{"compound": "TaN", "space_group": "P-6m2", "system": "Br trapped at a vacancy of Ta", "method": "r2SCAN+rVV10 on rescaled r2SCAN geometries", "remark": "not checked against measurements; the small cell strains the interstitial, raising its energy", "log10 of the vacancies per host atom needed to trap half of the Br (100 °C)": -102.3, "log10 of the vacancies per host atom needed to trap half of the Br (400 °C)": -56.9, "log10 of the vacancies per host atom needed to trap half of the Br (800 °C)": -35.8}